formula  system  functional  remark  result
α-cristobalite SiO$_{2}$(101) surface with a single-silanol density of 4.9 nm⁻²  reaction O-W(NtBu)2(NMe2)* + H2O → O-W(NtBu)2(OH)* + HNMe2 (co-reactant's ligand exchange; following O-H* + W(NtBu)2(NMe2)2 → O-W(NtBu)2(NMe2)* + HNMe2; the grafted W is bonded to one O of the surface), surface cell area 1.63 nm²  transition-state theory on rev-vdW-DF2//r2SCAN+rVV10  r2SCAN+rVV10 missed its lab check on barriers; the products lie above the transition state  log10 of the surface reaction rate constant in s⁻¹, starting from the adsorbed state, at 300 °C 7.3; log10 of the surface reaction rate constant in s⁻¹, starting from the adsorbed state, at 400 °C 8.0
Si(001) 2×1 surface without co-adsorbates  reaction SnH2* → Sn* + H2(g) (elimination from an adsorbed fragment; the group's H leaves with one of its own H atoms) bridging neighbouring atoms of two dimers in one row (Si and Si), surface cell area 2.36 nm²  transition-state theory on r2SCAN+rVV10  not checked against measurements; a state with two lone dangling bonds may have a lower, spin-polarized form  log10(k/s⁻¹) at 400 °C 1.4; log10(k/s⁻¹) at 600 °C 4.3; log10(k/s⁻¹) at 800 °C 6.1; log10(k/s⁻¹) at 1000 °C 7.3
otherwise H-passivated Si(001)-2×1 surface  reaction SiH2CH3* + H* → SiH2* + CH4(g) (elimination from an adsorbed fragment; the group's CH3 leaves with the other site's H) at neighbouring atoms of two dimers in one row (Ge-SiH2CH3 and Ge-H), surface cell area 2.36 nm²  transition-state theory on ωB97M-V//r2SCAN+rVV10  not checked against measurements  log10(k/s⁻¹) at 400 °C -7.7; log10(k/s⁻¹) at 600 °C -3.0; log10(k/s⁻¹) at 800 °C -0.1; log10(k/s⁻¹) at 1000 °C 2.0
HfF$_{4}$(100) with an extra HfF$_{4}$ formula unit  ligand transfer F* + AlCl(CH3)2 → CH3* + AlFCl(CH3), which hands CH3 to the added Hf atom (originally bonded to 6 F), surface unit cell of 1.52 nm²  transition-state theory on r2SCAN+rVV10  this method missed its lab check on barriers; a higher saddle may lie on the way; the barrier may be largely the molecule's release from another site; the products lie above the transition state  log10 of the surface reaction rate constant in s⁻¹ at 150 °C, from the adsorbed state -0.5; log10 of the surface reaction rate constant in s⁻¹ at 250 °C, from the adsorbed state 1.8; log10 of the surface reaction rate constant in s⁻¹ at 350 °C, from the adsorbed state 3.4
clean Si(001)-2×1  reaction BH3(g) → BH2* + H* (dissociative adsorption; BH2 goes to the Sn atom and H to the Si atom) at the two atoms of one dimer (bare Si and bare Sn), 2.36 nm² cell  transition-state theory on RPBE//r2SCAN+rVV10  r2SCAN+rVV10 missed its lab check on barriers  log10 of the surface reaction rate constant in s⁻¹, starting from the adsorbed state, at 400 °C 11.3; log10 of the surface reaction rate constant in s⁻¹, starting from the adsorbed state, at 600 °C 11.7; log10 of the surface reaction rate constant in s⁻¹, starting from the adsorbed state, at 800 °C 12.0; log10 of the surface reaction rate constant in s⁻¹, starting from the adsorbed state, at 1000 °C 12.2
clean Si0.75Ge0.25(001)-2×1, strained to the lattice of Si (−1.0%)  reaction P (adatom) + Si (top layer) → P (top layer) + Si (adatom) (an adatom's exchange into the top layer), 2.36 nm² cell  transition-state theory on HSE06-D3(BJ)//r2SCAN+rVV10  not checked against measurements; its electronic state is in doubt; one random arrangement of the alloy  log10(k/s⁻¹) at 400 °C 4.7; log10(k/s⁻¹) at 600 °C 6.7; log10(k/s⁻¹) at 800 °C 8.0; log10(k/s⁻¹) at 1000 °C 8.9
amorphous InGaZnO4 with 6.9 OH per nm²  reaction O-SiH2(NEt2)* + H2O → O-SiH2(OH)* + HNEt2 (co-reactant's ligand exchange; following O-H* + SiH2(NEt2)2 → O-SiH2(NEt2)* + HNEt2; the grafted Si is bonded to one O of the surface), 1.16 nm² cell  transition-state theory on r2SCAN+rVV10  this method missed its lab check on barriers; a lower path may exist; one patch of a glass that a learned potential made  log10 of the surface reaction rate constant in s⁻¹, starting from the adsorbed state, at 300 °C 4.9; log10 of the surface reaction rate constant in s⁻¹, starting from the adsorbed state, at 400 °C 5.8
bare α-Al2O3(0001)  ligand transfer O* + SiF4 → O-SiF3* + F*, which hands F to a top Al atom (originally bonded to 3 O), 1.37 nm² cell  transition-state theory on ωB97M-V//r2SCAN+rVV10  not checked against measurements; the saddle may be that of another motion  log10 of the surface reaction rate constant in s⁻¹ at 150 °C, from the adsorbed state 7.9; log10 of the surface reaction rate constant in s⁻¹ at 250 °C, from the adsorbed state 8.9; log10 of the surface reaction rate constant in s⁻¹ at 350 °C, from the adsorbed state 9.5
Ge(001)-(2×1):H at an in-plane strain of +1.5%  reaction H* + H* → H2(g) (recombinative desorption) at neighbouring atoms of two dimers in one row (Ge-H and Ge-H), surface cell area 2.64 nm²  transition-state theory on rev-vdW-DF2//r2SCAN+rVV10  r2SCAN+rVV10 missed its lab check on barriers  log10(k/s⁻¹) at 300 °C 1.8; log10(k/s⁻¹) at 400 °C 3.5; log10(k/s⁻¹) at 500 °C 4.8
β-Si3N4(0001) with 6.0 Si-H and 6.0 NH per nm²  etch step (*N)2(*NH)SiH + HF(g) + H2O(g) → (*N)2(*NH)SiF + H2(g) + H2O(g) (HF replacing H, with H2O as the proton's relay), surface unit cell of 1.50 nm²  transition-state theory on ωB97M-V//r2SCAN+rVV10  r2SCAN+rVV10 missed its lab check on barriers  log10 of the surface reaction rate constant in s⁻¹ at 25 °C, from the adsorbed state -17.5; log10 of the surface reaction rate constant in s⁻¹ at 250 °C, from the adsorbed state -5.1; log10 of the surface reaction rate constant in s⁻¹ at 600 °C, from the adsorbed state 1.5
otherwise H-covered 4H-SiC(000$\bar{1}$)  reaction CH3* → CH2* + H* (decomposition of an adsorbed fragment; the group's H moves to a surface C atom that is two bonds from its site) at two neighbouring top atoms (C-CH3 and bare C), surface cell area 0.98 nm²  transition-state theory on ωB97M-V//r2SCAN+rVV10  r2SCAN+rVV10 missed its lab check on barriers  log10(k/s⁻¹) at 1100 °C 8.0; log10(k/s⁻¹) at 1350 °C 8.8; log10(k/s⁻¹) at 1600 °C 9.4
Ru(0001), with a quarter layer of O in hcp hollows (2×2)  reaction MoO2Cl2 → MoO2Cl* + Cl* (dissociative adsorption), 1.01 nm² cell  transition-state theory on r2SCAN+rVV10  this method missed its lab check on barriers; a barrierless path may exist; the path was followed in a higher electronic state  log10 of the surface reaction rate constant in s⁻¹, starting from the adsorbed state, at 100 °C 7.8; log10 of the surface reaction rate constant in s⁻¹, starting from the adsorbed state, at 200 °C 8.9; log10 of the surface reaction rate constant in s⁻¹, starting from the adsorbed state, at 300 °C 9.6; log10 of the surface reaction rate constant in s⁻¹, starting from the adsorbed state, at 400 °C 10.1
clean GaSb(110)  reaction As (adatom) + Sb (top layer) → As (top layer) + Sb (adatom) (an adatom's exchange into the top layer), 1.58 nm² cell  transition-state theory on r2SCAN+rVV10  not checked against measurements; a lower path may exist  log10(k/s⁻¹) at 400 °C 6.9; log10(k/s⁻¹) at 550 °C 7.9; log10(k/s⁻¹) at 700 °C 8.6
Nb(110) whose terrace holds 0.8 F atoms per nm²  etch step *NbF2 + *F → NbF3(g) (the Nb is an adatom, and takes F from the terrace), surface unit cell of 1.23 nm²  transition-state theory on r2SCAN+rVV10  not checked against measurements; the products lie above the transition state  log10(k/s⁻¹) for barrier crossing at 25 °C 0.6; log10(k/s⁻¹) for barrier crossing at 250 °C 6.0; log10(k/s⁻¹) for barrier crossing at 600 °C 8.9
non-crystalline HfO$_{2}$ with 6.7 surface OH per nm²  reaction O-H* + ZrCp(NMe2)3 → O-Zr(C5H5)(NMe2)2* + HNMe2 (first ligand exchange), surface cell area 1.19 nm²  transition-state theory on HSE06-D3(BJ)//r2SCAN+rVV10  r2SCAN+rVV10 missed its lab check on barriers; a barrierless path may exist; one patch of a glass that a learned potential made  log10 of the surface reaction rate constant in s⁻¹, starting from the adsorbed state, at 100 °C 11.9
InF$_{3}$(01$\bar{1}$2) surface  ligand transfer F* + Hhfac → hfac* + HF, which hands hfac to a top In atom (originally bonded to 6 F), surface unit cell of 1.17 nm²  transition-state theory on ωB97M-V//r2SCAN+rVV10  r2SCAN+rVV10 missed its lab check on barriers; the products lie above the transition state  log10 of the surface reaction rate constant in s⁻¹ at 150 °C, from the adsorbed state 8.5; log10 of the surface reaction rate constant in s⁻¹ at 250 °C, from the adsorbed state 9.4; log10 of the surface reaction rate constant in s⁻¹ at 350 °C, from the adsorbed state 10.0
non-crystalline Ta$_{2}$O$_{5}$ with 4.7 surface OH per nm²  reaction O-Hf(NEtMe)3* + H2O → O-Hf(NEtMe)2(OH)* + HNEtMe (co-reactant's ligand exchange; following O-H* + Hf(NEtMe)4 → O-Hf(NEtMe)3* + HNEtMe; the grafted Hf is bonded to one O and one OH of the surface), surface cell area 1.27 nm²  transition-state theory on ωB97M-V//r2SCAN+rVV10  r2SCAN+rVV10 missed its lab check on barriers; a barrierless path may exist; a higher saddle may lie on the way; one patch of a glass that a learned potential made  log10 of the surface reaction rate constant in s⁻¹, starting from the adsorbed state, at 300 °C 7.6; log10 of the surface reaction rate constant in s⁻¹, starting from the adsorbed state, at 400 °C 8.3
otherwise H-terminated GaN(0001)  reaction NH2* + H* → NH3(g) (recombinative desorption) at two neighbouring top atoms (Al-NH2 and Ga-H), 0.75 ML H coverage, 1.05 nm² surface cell  transition-state theory on r2SCAN+rVV10  this method missed its lab check on barriers; the products lie above the transition state  log10(k/s⁻¹) at 700 °C 5.6; log10(k/s⁻¹) at 900 °C 6.8; log10(k/s⁻¹) at 1100 °C 7.7
Si$_{0.75}$Ge$_{0.25}$(001) 2×1 surface with spectator H adatoms away from the reaction site, its in-plane lattice fixed to that of Si (−1.0% strain)  reaction SiH2Cl2(g) → SiH2Cl* + Cl* (dissociative adsorption) at the two atoms of one dimer (bare Ge and bare Ge), surface cell area 2.36 nm²  transition-state theory on r2SCAN+rVV10  this method missed its lab check on barriers; one random arrangement of the alloy  log10 of the surface reaction rate constant in s⁻¹, starting from the adsorbed state, at 800 °C 10.4; log10 of the surface reaction rate constant in s⁻¹, starting from the adsorbed state, at 1000 °C 10.6